{"formula": "short-circuited Rh(001)/PbZr₀.₅Ti₀.₅O₃(001)/Rh(001) capacitor with a tetragonal P4mm film", "case": "16 cation planes thick, ending in (Zr,Ti)O2 below and PbO above, ordered alloy, fcc Rh strained to fit the film, single domain, polarized toward the top interface", "xc": "LDA on r²SCAN+rVV10 geometries", "remark": "not checked against measurements; the electrode is strained by up to 6.0%", "out-of-plane electric field in the film (negative if it opposes the polarization) [MV/cm]": -0.7}
{"formula": "a shorted capacitor of tetragonal (P4mm) PbTiO3 (001) between O-ended IrO2(110) electrodes", "case": "11 cation planes thick, ending in TiO2, rutile IrO2 strained to fit the film, abrupt single-domain model", "xc": "TASK on r²SCAN+rVV10 geometries", "remark": "not checked against measurements; an electrode reconstructed; a band edge is near the Fermi level in r2SCAN+rVV10, so carriers may spill into the film", "out-of-plane electric field in the film (negative if it opposes the polarization) [MV/cm]": -2.6}
{"formula": "shorted FeCAP made of (001)-oriented Pca21 Hf₀.₅Zr₀.₅O₂ and Cr(110) electrodes", "case": "film: 8 cation layers, ordered alloy, single domain, electrodes: BCC Cr strained to film, interfaces: abrupt, polarization reference: cubic fluorite", "xc": "LDA on r²SCAN+rVV10 geometries", "remark": "not checked against measurements; the electrode is strained by up to 5.4%", "out-of-plane electric field in the film (negative if it opposes the polarization) [MV/cm]": 1.6}
{"formula": "ferroelectric orthorhombic (Pca2_1) Hf₀.₅Zr₀.₅O₂(001) sandwiched between short-circuited Si-terminated CoSi₂(001) electrodes", "case": "8 cation planes thick, ordered alloy, fluorite-type CoSi2 strained to fit the film, abrupt single-domain model, polarization counted from cubic fluorite, with 1/2 N added for each outermost cation at its top interface, polarized toward the top interface", "xc": "TASK on r²SCAN+rVV10 geometries", "remark": "not checked against measurements; the electrode is strained by up to 5.1%", "out-of-plane electric field in the film (negative if it opposes the polarization) [MV/cm]": -2.7}
{"formula": "short-circuited Rh/o-Hf₀.₅Zr₀.₅O₂/Rh heterostructure (polar Pca2_1 phase, all layers (111)-oriented)", "case": "6 cation planes thick, ordered alloy, fcc Rh strained to fit the film, abrupt single-domain model, polarization counted from cubic fluorite, with 1/2 O removed and 1/2 N added for each outermost cation at its top interface, polarized toward the top interface", "xc": "PBEsol on r²SCAN+rVV10 geometries", "remark": "not checked against measurements", "out-of-plane electric field in the film (negative if it opposes the polarization) [MV/cm]": -1.6}
{"formula": "shorted FeCAP made of (111)-oriented Pca21 ZrO₂ and Ru(0001) electrodes", "case": "6 cation planes thick, hcp Ru strained to fit the film, abrupt single-domain model, polarization counted from cubic fluorite, with 1/2 O added and 1/2 H added for each outermost cation at its top interface, polarized toward the top interface", "xc": "TASK on r²SCAN+rVV10 geometries", "remark": "not checked against measurements", "out-of-plane electric field in the film (negative if it opposes the polarization) [MV/cm]": 4.7}
{"formula": "shorted capacitor of tetragonal (P4mm) PbTiO3 (001) between Ru(0001) electrodes", "case": "11 cation planes thick, ending in TiO2, hcp Ru strained to fit the film, abrupt single-domain model", "xc": "LDA on r²SCAN+rVV10 geometries", "remark": "not checked against measurements; a band edge is near the Fermi level in r2SCAN+rVV10, so carriers may spill into the film", "out-of-plane electric field in the film (negative if it opposes the polarization) [MV/cm]": -0.6}
{"formula": "ferroelectric Pca2_1 Hf₀.₅Zr₀.₅O₂(001) film sandwiched between Ti-terminated TiN(111) electrodes under short-circuit conditions", "case": "8 cation planes thick, ordered alloy, rock-salt TiN strained to fit the film, abrupt single-domain model, polarization counted from cubic fluorite, with Y in place of all the outermost cations and 1/2 O removed for each outermost cation at its top interface, polarized toward the top interface", "xc": "LDA on r²SCAN+rVV10 geometries", "remark": "not checked against measurements", "out-of-plane electric field in the film (negative if it opposes the polarization) [MV/cm]": -1.4}
{"formula": "shorted FeCAP made of (001)-oriented Pca21 HfO₂ and Cr(110) electrodes", "case": "8 cation layers in the film, Cr (bcc, Im-3m) strained to the film's in-plane lattice, sharp-interface monodomain model, P defined with respect to cubic fluorite", "xc": "PBEsol on r²SCAN+rVV10 geometries", "remark": "not checked against measurements; the electrode is strained by up to 5.4%; sensitive to spin", "out-of-plane electric field in the film (negative if it opposes the polarization) [MV/cm]": 0.9}
{"formula": "short-circuited capacitor of (100)-oriented tetragonal ZrO₂ (space group P42/nmc) with (001)-oriented nickel electrodes", "case": "8 cation planes, film clamped to the polar phase's lattice, pseudocubic indices, fourfold axis in-plane along the polar phase's long axis, fcc Ni strained to the film, abrupt single-domain model", "xc": "r²SCAN+rVV10", "remark": "not checked against measurements", "out-of-plane electric field in the film (magnitude) [MV/cm]": 0.0}
{"formula": "short-circuited W(110)/wurtzite Al₀.₆₇Sc₀.₃₃N(0001)/W(110) capacitor", "case": "8 cation planes thick, ordered alloy with zigzag chains of the rarer cation, bcc W strained to fit the film, abrupt single-domain model, with 1/3 N added for each outermost cation at its top interface, polarized toward the top interface", "xc": "LDA on r²SCAN+rVV10 geometries", "remark": "not checked against measurements", "out-of-plane electric field in the film (negative if it opposes the polarization) [MV/cm]": 3.3}
{"formula": "a shorted capacitor of tetragonal (P4mm) BaTiO3 (001) on SrO-ended SrRuO3(001) and under Pt(001)", "case": "17 cation planes thick, ending in TiO2, cubic perovskite SrRuO3 and fcc Pt strained to fit the film, abrupt single-domain model, polarized away from the top interface", "xc": "LDA on r²SCAN+rVV10 geometries", "remark": "not checked against measurements; sensitive to spin; a band edge is near the Fermi level in r2SCAN+rVV10, so carriers may spill into the film", "out-of-plane electric field in the film (negative if it opposes the polarization) [MV/cm]": -0.8}
{"formula": "short-circuited Al(001)/PbTiO₃(001)/Al(001) capacitor with a tetragonal P4mm film", "case": "16 cation planes thick, ending in TiO₂ below and PbO above, fcc Al strained to fit the film, abrupt single-domain model, polarized toward the top interface", "xc": "r²SCAN+rVV10", "remark": "not checked against measurements; carriers spilled into the film in r2SCAN+rVV10, so barriers and fields reflect a pinned band edge, not the interface", "out-of-plane electric field in the film (negative if it opposes the polarization) [MV/cm]": 1.7}
{"formula": "shorted FeCAP made of (111)-oriented Pca21 HfO₂ and Ru(0001) electrodes", "case": "6 cation planes thick, hcp Ru strained to fit the film, abrupt single-domain model, polarization counted from cubic fluorite, with 1/2 O removed and 1/2 N added for each outermost cation at its top interface, polarized toward the top interface", "xc": "LDA on r²SCAN+rVV10 geometries", "remark": "not checked against measurements", "out-of-plane electric field in the film (negative if it opposes the polarization) [MV/cm]": -0.7}
{"formula": "W(110)/Al₀.₆₇Sc₀.₃₃N(0001)/Mo(110) capacitor, listed top to bottom, with wurtzite Al₀.₆₇Sc₀.₃₃N, short-circuited", "case": "8 cation planes thick, ordered alloy with zigzag chains of the rarer cation, bcc Mo and bcc W strained to fit the film, abrupt single-domain model, polarized toward the top interface", "xc": "TASK on r²SCAN+rVV10 geometries", "remark": "not checked against measurements", "out-of-plane electric field in the film (negative if it opposes the polarization) [MV/cm]": 2.6}
{"formula": "shorted capacitor of tetragonal (P4mm) PbTiO₃ (001) on SrO-ended SrRuO₃(001) and under Ag(001)", "case": "TiO₂-ended film 17 cation planes thick, cubic perovskite SrRuO₃ and fcc Ag in-plane matched to the film, abrupt single-domain, down-polarized state reached by spontaneous switching from up", "xc": "r²SCAN+rVV10", "remark": "not checked against measurements; the top electrode is strained by up to 5.0%; sensitive to the k-mesh; carriers spilled into the film in r2SCAN+rVV10, so barriers and fields reflect a pinned band edge, not the interface", "out-of-plane electric field in the film (negative if it opposes the polarization) [MV/cm]": -3.7}
{"formula": "polar Pca2_1 Hf₀.₅Zr₀.₅O₂(001) slab between two TaC(110) electrodes held at the same potential", "case": "8 cation layers, ordered alloy, rock-salt TaC strained to match the film, abrupt interfaces, single domain, polarization referenced to cubic fluorite", "xc": "TASK on r²SCAN+rVV10 geometries", "remark": "not checked against measurements", "out-of-plane electric field in the film (negative if it opposes the polarization) [MV/cm]": -7.1}
{"formula": "shorted FeCAP made of (001)-oriented Pca21 Hf₀.₅Zr₀.₅O₂ and W(110) electrodes", "case": "8 cation planes thick, ordered alloy, bcc W strained to fit the film, abrupt single-domain model, polarization counted from cubic fluorite, with Mo in place of all the outermost cations and 1 O added for each outermost cation at its top interface, polarized away from the top interface", "xc": "r²SCAN+rVV10", "remark": "not checked against measurements; sensitive to spin", "out-of-plane electric field in the film (negative if it opposes the polarization) [MV/cm]": -0.9}
{"formula": "ferroelectric Pca2_1 HfO₂(001) film sandwiched between W-terminated WN(0001) electrodes under short-circuit conditions", "case": "single-domain slab with 8 cation planes, WN in the NiAs structure strained to fit it, atomically abrupt interfaces, polarization measured from the cubic fluorite structure", "xc": "RPBE on r²SCAN+rVV10 geometries", "remark": "not checked against measurements; the electrode is strained by up to 6.7%", "out-of-plane electric field in the film (negative if it opposes the polarization) [MV/cm]": 2.8}
{"formula": "shorted FeCAP made of (001)-oriented Pca21 Hf₀.₅Zr₀.₅O₂ and Ni(111) electrodes", "case": "8 cation planes in the ordered alloy film, lattice mismatch taken up by straining the fcc nickel, sharp-interface monodomain model, polarization relative to the cubic fluorite parent", "xc": "RPBE on r²SCAN+rVV10 geometries", "remark": "not checked against measurements", "out-of-plane electric field in the film (negative if it opposes the polarization) [MV/cm]": 3.9}
{"formula": "a shorted capacitor of wurtzite Al0.86Sc0.14N (0001) between W-ended WN(0001) electrodes", "case": "8 cation planes thick, ordered alloy with zigzag chains of the rarer cation, NiAs-type WN strained to fit the film, abrupt single-domain model", "xc": "TASK on r²SCAN+rVV10 geometries", "remark": "not checked against measurements", "out-of-plane electric field in the film (negative if it opposes the polarization) [MV/cm]": 4.6}
{"formula": "short-circuited Pt(111)/wurtzite Al₀.₆₇Sc₀.₃₃N(0001)/Pt(111) capacitor", "case": "8 cation planes, ordered alloy, rarer cation in zigzag chains, fcc Pt strained to fit, abrupt single-domain slab, top electrode terminated by an Ta plane in place of its first Pt plane, P pointing away from the top interface", "xc": "TASK on r²SCAN+rVV10 geometries", "remark": "not checked against measurements; an electrode reconstructed", "out-of-plane electric field in the film (negative if it opposes the polarization) [MV/cm]": 9.4}
{"formula": "short-circuited Ir/o-Hf₀.₅Zr₀.₅O₂/Ir heterostructure (polar Pca2_1 phase, all layers (111)-oriented)", "case": "6 cation planes thick, ordered alloy, fcc Ir strained to fit the film, abrupt single-domain model, polarization counted from cubic fluorite, with 1/2 N added for each outermost cation at its top interface, polarized toward the top interface", "xc": "r²SCAN+rVV10", "remark": "not checked against measurements", "out-of-plane electric field in the film (negative if it opposes the polarization) [MV/cm]": 1.0}
{"formula": "short-circuited Au(001)/BaTiO₃(001)/Au(001) capacitor with a tetragonal P4mm film", "case": "N = 17 cation planes, BaO-ended film, epitaxially strained fcc Au electrodes, abrupt interfaces, one polar domain", "xc": "self-consistent HSE06 on r²SCAN+rVV10 geometries", "remark": "not checked against measurements; a hybrid is unreliable in the metal", "out-of-plane electric field in the film (negative if it opposes the polarization) [MV/cm]": -2.1}
{"formula": "short-circuited Ta(111)/wurtzite Al₀.₈₆Sc₀.₁₄N(0001)/Ta(111) capacitor", "case": "single-domain ordered alloy film of 8 cation planes, less abundant cation in zigzag chains, atomically sharp contacts to bcc tantalum strained to the film", "xc": "PBEsol on r²SCAN+rVV10 geometries", "remark": "not checked against measurements; an electrode reconstructed", "out-of-plane electric field in the film (negative if it opposes the polarization) [MV/cm]": -0.5}
{"formula": "a shorted capacitor of tetragonal (P4mm) BaTiO3 (001) on SrO-ended SrRuO3(001) and under Al(001)", "case": "17 cation planes thick, ending in TiO2, cubic perovskite SrRuO3 and fcc Al strained to fit the film, abrupt single-domain model, polarized away from the top interface, reached by spontaneous reversal from the opposite polarity", "xc": "LDA on r²SCAN+rVV10 geometries", "remark": "not checked against measurements; an electrode reconstructed; carriers spilled into the film in r2SCAN+rVV10, so barriers and fields reflect a pinned band edge, not the interface", "out-of-plane electric field in the film (negative if it opposes the polarization) [MV/cm]": 1.1}
{"formula": "shorted FeCAP made of (001)-oriented Pca21 Hf₀.₅Zr₀.₅O₂ and Mo(111) electrodes", "case": "film: 8 cation layers, ordered alloy, single domain, electrodes: BCC Mo strained to film, interfaces: abrupt, polarization reference: cubic fluorite", "xc": "TASK on r²SCAN+rVV10 geometries", "remark": "not checked against measurements; the electrode is strained by up to 6.3%; an electrode reconstructed", "out-of-plane electric field in the film (negative if it opposes the polarization) [MV/cm]": 7.0}
{"formula": "short-circuited Pt(001)/BaTiO₃(001)/Pt(001) capacitor with a tetragonal P4mm film", "case": "film of 17 cation planes ending in TiO₂, fcc Pt taking the film's in-plane lattice, abrupt single-domain model, one complete Hf layer replacing the outermost cations at the top interface, top interface at the head of P", "xc": "TASK on r²SCAN+rVV10 geometries", "remark": "not checked against measurements", "out-of-plane electric field in the film (negative if it opposes the polarization) [MV/cm]": 1.0}
{"formula": "(0001)-oriented wurtzite Al₀.₈₆Sc₀.₁₄N between short-circuited nitrogen-terminated TaN(111) electrodes", "case": "8 cation layers, ordered alloy whose minority cations form zigzag chains, rocksalt TaN pseudomorphic to the film, single ferroelectric domain, abrupt junctions", "xc": "TASK on r²SCAN+rVV10 geometries", "remark": "not checked against measurements; an electrode reconstructed", "out-of-plane electric field in the film (negative if it opposes the polarization) [MV/cm]": 0.0}
{"formula": "ferroelectric Pca2_1 Hf₀.₅Zr₀.₅O₂(001) film sandwiched between O-terminated IrO₂(100) electrodes under short-circuit conditions", "case": "8 cation planes thick, ordered alloy, rutile IrO2 strained to fit the film, abrupt single-domain model, polarization counted from cubic fluorite, with 1 O added for each outermost cation at its top interface, polarized toward the top interface", "xc": "r²SCAN+rVV10", "remark": "not checked against measurements; carriers spilled into the film in r2SCAN+rVV10, so barriers and fields reflect a pinned band edge, not the interface", "out-of-plane electric field in the film (negative if it opposes the polarization) [MV/cm]": 7.8}
{"formula": "polar Pca2_1 HfO₂(001) slab between two IrAl(110) electrodes held at the same potential", "case": "single-domain slab with 8 cation planes, IrAl in the CsCl structure strained to fit it, atomically abrupt interfaces, polarization measured from the cubic fluorite structure", "xc": "r²SCAN+rVV10", "remark": "not checked against measurements; sensitive to the k-mesh", "out-of-plane electric field in the film (negative if it opposes the polarization) [MV/cm]": 1.5}
{"formula": "ferroelectric orthorhombic (Pca2_1) HfO₂(001) sandwiched between short-circuited Si-terminated WSi₂(001) electrodes", "case": "8 cation planes thick, tetragonal WSi2 strained to fit the film, abrupt single-domain model, polarization counted from cubic fluorite", "xc": "LDA on r²SCAN+rVV10 geometries", "remark": "not checked against measurements", "out-of-plane electric field in the film (negative if it opposes the polarization) [MV/cm]": 5.2}